{"formula": "an isolated pair of neutral Te atoms", "case": "lowest electronic state found, head-on collision, by centre-of-mass energy", "xc": "scalar-relativistic r²SCAN", "remark": "not checked against measurements", "distance of closest approach (at 1 eV) [Å]": 2.052, "distance of closest approach (at 3 eV) [Å]": 1.976, "distance of closest approach (at 10 eV) [Å]": 1.812, "distance of closest approach (at 30 eV) [Å]": 1.583, "distance of closest approach (at 100 eV) [Å]": 1.278, "distance of closest approach (at 300 eV) [Å]": 1.012}
{"formula": "SnCl(C2H4)⁻ formation by electron attachment to gas-phase SnCl2(C2H4) with loss of a neutral chlorine atom", "xc": "B2GP-PLYP-D3(BJ)//ωB97X-D3(BJ)", "remark": "not checked against measurements", "thermochemical threshold energy at 0 K [eV]": 2.10}
{"formula": "the reaction SiFI* → SiI* + F* on Si/Ti-terminated C54-TiSi2(131) (axes a < b < c)", "xc": "optB88-vdW//rev-vdW-DF2", "remark": "not checked against measurements; the surface itself rearranges", "reaction energy (each species adsorbed separately) [eV]": -0.03}
{"formula": "InGaZnO4 with an amorphous structure", "case": "Zn atom (with a share of the trapped electrons; neighbours O at 1.94, 1.96 and 2.09 Å; nearest metal In at 2.66 Å; 1.96 Å from the defect) at an O vacancy (charge 0; the missing O was bonded to 1 In, 2 Ga and 1 Zn; nearest metals In at 1.6 Å, Zn at 2.0 Å, Ga at 2.3 Å, Ga at 2.5 Å and Ga at 2.8 Å)", "xc": "DFT-r2SCAN", "remark": "such values missed their lab check; a learned potential made the glass", "quadrupole coupling C_Q of ⁶⁷Zn [MHz]": 13.3, "field-gradient asymmetry η": 0.71}
{"formula": "O_i defect in amorphous In-Ga oxide, cation ratio In:Ga = 2:1", "case": "at a site where it rests at charge 0 as a peroxide ion, with O bonded to In at 2.15 Å, In at 2.15 Å, and O bonded to Ga at 1.93 Å, In at 2.30 Å, Fermi level at the conduction band minimum, against ½O2", "xc": "HISS", "remark": "a learned potential made the glass; not checked against measurements, and a related check on crystals missed; one site in one model", "formation energy (charge 0) [eV]": 1.13, "formation energy (charge -2) [eV]": -0.79}
{"formula": "a-WO3 with 4.1 OH/nm² (W native oxide model)", "case": "reaction aniline → NHPh* + H* (by N-H scission), 1.46 nm² cell", "xc": "r²SCAN+rVV10", "remark": "one patch of a glass that a learned potential made", "length of the new H-O bond in the product [Å]": 0.97, "length of the new N-W bond in the product [Å]": 1.95}
{"formula": "single Ru adatom on a pseudomorphic Ru bilayer on the Pt(111) surface", "xc": "r²SCAN+rVV10", "remark": "not checked against measurements; the added element's arrangement is assumed", "hopping diffusion barrier in the easiest direction [eV]": 0.589}
{"formula": "surface decomposition of SiHCl3* to SiHCl2* + Cl* on the Si termination of Mo3Si(110)", "xc": "r²SCAN+rVV10//rev-vdW-DF2", "remark": "not checked against measurements", "reaction energy (each species adsorbed separately) [eV]": -0.93}
{"formula": "the gas-phase protolysis SiH2Cl2 + (CH3)3CNH2 → SiH2ClNHC(CH3)3 + HCl", "xc": "PBE0-D3(BJ)//ωB97X-D3(BJ)", "remark": "the same calculation in ωB97M-V missed its lab check on activation energies; the saddle lies below the separated products", "activation enthalpy at 298 K (from separated reactants, singlet path) [kJ/mol]": 3.5}
{"formula": "gas-phase dissociation Ta(NtBu)Cl3 → TaCl3 + NtBu", "xc": "B2GP-PLYP-D3(BJ)//ωB97X-D3(BJ)", "remark": "not checked against measurements; a ground state's spin is unsure", "bond dissociation energy at 0 K [eV]": 6.64}
{"formula": "the reaction CN* → C* + N* on Si-terminated Mo5Si3(110)", "xc": "r²SCAN+rVV10//rev-vdW-DF2", "remark": "the same calculation in rev-vdW-DF2 missed its lab check", "activation barrier from the adsorbed reactant [eV]": 2.12}
{"formula": "elementary step Ti(NH2)* → Ti(NH)* + H* at the N/Ti-terminated (100) surface of TiN", "xc": "harmonic transition-state theory on rev-vdW-DF2", "remark": "this method missed its lab check on barriers; the barrier may be too low, as DFT didn't follow the whole path", "log10 of the forward rate constant in s⁻¹ (200 °C)": 5.5, "log10 of the forward rate constant in s⁻¹ (300 °C)": 6.8, "log10 of the forward rate constant in s⁻¹ (400 °C)": 7.7, "log10 of the backward rate constant in s⁻¹ (300 °C, per site at unit coverages)": 9.3}
{"formula": "o-HfO2 (Pca2₁, polar)", "case": "(011) film at 0% biaxial strain, single domain, axis 1 the long one and 3 along the polarization as counted from fluorite", "xc": "DFT (LDA)", "remark": "not checked against measurements", "elastic constant C44 [GPa]": 97, "elastic constant C55 [GPa]": 103, "elastic constant C66 [GPa]": 145}
{"formula": "gas-phase ion-pair dissociation e⁻ + CoHCl2 → CoCl2⁺ + H⁻ + e⁻", "xc": "PBE0-D3(BJ)//ωB97X-D3(BJ)", "remark": "not checked against measurements", "thermochemical threshold energy at 0 K [eV]": 10.95}
{"formula": "organosilicate glass (SiCOH) with CH2 as a quarter of its bridges (modelled as Si32C16O48H32)", "case": "one Ne atom, at one cell's lowest site, centred 2.73 Å from the nearest atom of the undisturbed glass, closest contact Ne to H 2.74 Å", "xc": "r²SCAN on r²SCAN+rVV10 geometries", "remark": "not checked against measurements; the glass is a bond-switching model", "solution energy (from the free gas, negative if bound) [eV]": -0.05}
{"formula": "surface decomposition of SiHF2* to SiF2* + H* on the Si termination of NiSi2(111)", "xc": "rev-vdW-DF2", "Si-H distance in the transition state (breaking bond) [Å]": 1.77, "magnitude of the transition state's imaginary frequency (rigid slab) [cm-1]": 133, "net Bader charge on the adsorbate in the transition state [e]": -0.47, "zero-point correction to the forward barrier [eV]": -0.06}
{"formula": "amorphous Si3N4 with 4.3 NH2 and 4.3 NH per nm²", "case": "bis(ethylcyclopentadienyl)ruthenium adsorbed on a full inhibitor layer of HCOOH (bound by HCOOH + NH2* → CHO2* + NH3; 4.3 per nm²), 1.16 nm² cell", "xc": "rev-vdW-DF2//r²SCAN+rVV10", "remark": "not checked against measurements; one patch of a glass that a learned potential made; the slab has a lower form", "molecular adsorption energy (negative if bound) [eV]": -0.98}
{"formula": "ordered Hf0.5Zr0.5O2", "sg": "Pc", "case": "H interstitial defect paired with a native O interstitial, polar orthorhombic phase, Hf and Zr in alternate (001) planes, charge -3, C1 symmetry, atom: the defect's O, with 2 Zr, 1 Hf, 4 O and 1 H as neighbours", "xc": "DFT-r2SCAN", "on-site force constant (stiffest axis, with all other atoms held) [eV/Å²]": 25.2, "on-site force constant (middle axis, with all other atoms held) [eV/Å²]": 19.5, "on-site force constant (softest axis, with all other atoms held) [eV/Å²]": 12.1}
{"formula": "polar o-ZrO2 with 3.12% of the cations replaced by Sr and 1.56% of the O sites left vacant as compensation", "case": "(111) film at -3% biaxial strain, one quasi-random Zr31SrO63 cell, lowest unconstrained path found for polarization reversal in 32 formula units", "xc": "r²SCAN+rVV10", "remark": "not checked against measurements; the path passes a structure below both polar states", "switching barrier [meV per formula unit]": 18.1}
{"formula": "atomic C adlayer on Co/Si-terminated CoSi2(110)", "case": "1.21 nm² cell", "xc": "r²SCAN+rVV10//rev-vdW-DF2", "remark": "not checked against measurements; the surface itself rearranges; may be far too high, as forms that rebuild the surface were set aside", "mean formation energy per adsorbate (7.4 per nm², against CH4(g) and H2(g)) [eV]": 2.62, "mean formation energy per adsorbate (8.2 per nm², against CH4(g) and H2(g)) [eV]": 2.64}
{"formula": "Si–O bond-breaking reaction of the OH⁻ anion with the zirconium silicate cluster Si(OH)3-OZr(OH)3 in water", "case": "3 further explicit waters, etchant at 1 mol/L, an alternative to the lowest path found, associative path", "xc": "LC-ωPBE-D3(BJ)/SMD//B3LYP-D4", "remark": "this method missed its lab check; the metal has fewer neighbors than in many solids, so may react far more easily than its film; the metal may hold too few waters; forms with a further bridge, which can be much lower, were left out", "Gibbs energy barrier at 25 °C (largest rise from the reactants or any minimum reached first) [kJ/mol]": 78.3}
{"formula": "second intermediate in the aqueous cleavage of the B-N bond of B(OH)2-NHB(NH2)2 (a cluster model of boron nitride) by water (helped by H3PO4)", "case": "3 further explicit waters, etchant at 1 mol/L, associative path; at this point: adduct", "xc": "B3LYP-D4/C-PCM", "B-N distance (bond to the leaving group) [Å]": 1.614}
{"formula": "an extra Cu atom in hydrogenated amorphous silicon nitride (SiN:H) with 20% H", "case": "mean over cells' lowest sites", "xc": "DFT-r2SCAN", "remark": "not checked against measurements; the glass is a bond-switching model; the guest binds to a flaw of the glass in some cells", "transition level above valence band (+1/-1) [eV]": 2.20}
{"formula": "TiB2/o-Hf0.5Zr0.5O2/TiB2 stack in short circuit ((001)-oriented Pca2_1 film, B-terminated (0001) electrodes)", "case": "8 cation planes thick, ordered alloy, AlB2-type TiB2 strained to fit the film, abrupt single-domain model, polarization counted from cubic fluorite", "xc": "LDA on r²SCAN+rVV10 geometries", "remark": "the same calculation in r2SCAN+rVV10 missed its lab check; includes any change in the interface's bonding", "change in the electron barrier on polarization switching (pointing away from the electrode minus toward it) [eV]": -0.56}
{"formula": "wurtzite AlN", "sg": "P63mc", "case": "interstitial Mg, charge +2, no free-carrier scattering, 1e20 defects/cm³", "xc": "HSE06 (partly with r²SCAN force constants) + T-matrix and Boltzmann transport", "remark": "the same calculation in r2SCAN missed its lab check on dopants that give free carriers; the defect's scattering is probably a little low", "lattice thermal conductivity at 300 K (perpendicular to c) [W/(m K)]": 191, "lattice thermal conductivity at 300 K (along c) [W/(m K)]": 168}
{"formula": "intermediate in the aqueous cleavage of the Si-Br bond of SiH2(SiH3)-Br (a cluster model of silicon after a halogen's etch) by water (helped by HF)", "case": "3 further explicit waters, etchant at 1 mol/L, associative path; at this point: adduct", "xc": "B3LYP-D4/C-PCM", "Si-Br distance (bond to the leaving group) [Å]": 2.852, "Si-O distance (new bond) [Å]": 1.825, "angle between the new bond and the bond to the leaving group [degrees]": 175}
{"formula": "Ru (ruthenium metal)", "sg": "P63/mmc", "case": "step running along the [-12-10] direction on the (10-10) facet, unreconstructed, terrace ending in a close pair of planes, one layer high, from the vicinal (40-41) surface with terraces 16.9 Å wide, second lowest-energy edge termination in PBEsol, whose least coordinated atom is Ru with 6 neighbours, mean over the Ru atoms with 8 neighbours within 3.15 Å", "xc": "DFT-PBEsol", "outward displacement from the bulk site (normal to the vicinal surface) [Å]": -0.12, "mean change in its bond lengths from the bulk [%]": -1.4, "centre of its occupied d states (relative to the Fermi level) [eV]": -2.66}
{"formula": "bare Cu(111)", "case": "reaction CoCp2 → C10H9Co* + H* (by C-H scission; CoCp2 = bis(cyclopentadienyl)cobalt) at a full inhibitor layer of acetylacetone (enol) (bound by Hacac → C5H7O2* + ½ H2; 2.7 per nm²), less one molecule per cell,, 1.48 nm² cell", "xc": "r²SCAN+rVV10", "remark": "the inhibitors move aside, over an unknown barrier", "Bader charge of the reacting Cu atom at the transition state [e]": 0.18, "Bader charge of the reacting C atom at the transition state [e]": -0.22, "Bader charge of the reacting H atom at the transition state [e]": -0.08}
{"formula": "gas-phase reaction [GaEtCl2]2 → 2 GaEtCl2", "xc": "ωB97M(2)//PBE0-D3(BJ)", "dissociation enthalpy at 298 K [kJ/mol]": 107.6}
{"formula": "LaPd2Si2", "sg": "I4/mmm", "case": "(110) top surface, current in that plane and perpendicular to [1-11], single crystal with fully diffuse surfaces", "xc": "r²SCAN + a Boltzmann size-effect model", "remark": "not checked against measurements; its bulk resistivity comes from a calculation that missed its lab check", "thin-film resistivity at 295 K (5 nm thick) [μΩ cm]": 32.4, "thin-film resistivity at 295 K (10 nm thick) [μΩ cm]": 26.7, "thin-film resistivity at 295 K (20 nm thick) [μΩ cm]": 23.7}
{"formula": "tetragonal (P42/nmc) ZrO2 with Sc on 12.5% of the cation sites and compensating vacancies on 3.12% of the O sites", "case": "stress-free, one quasi-random Zr28Sc4O62 cell", "xc": "r²SCAN+rVV10", "density [g/cm³]": 5.829, "effective polar phonon frequency [cm-1]": 235}
{"formula": "clean Si(001)-(2×1) surface", "case": "reaction H2O(g) → OH* + H* (dissociative adsorption) at neighbouring atoms of two dimers in one row (bare Ge and bare Ge), 2.36 nm² cell", "xc": "transition-state theory on RPBE//r²SCAN+rVV10", "remark": "r2SCAN+rVV10 missed its lab check on barriers; a state with two lone dangling bonds may have a lower, spin-polarized form", "log10 of the rate of crossing the barrier in s⁻¹ (from the gas at 1 Torr, per free site, 400 °C)": -2.4, "log10 of the rate of crossing the barrier in s⁻¹ (from the gas at 1 Torr, per free site, 600 °C)": -1.3, "log10 of the rate of crossing the barrier in s⁻¹ (from the gas at 1 Torr, per free site, 800 °C)": -0.6, "log10 of the rate of crossing the barrier in s⁻¹ (from the gas at 1 Torr, per free site, 1000 °C)": -0.1}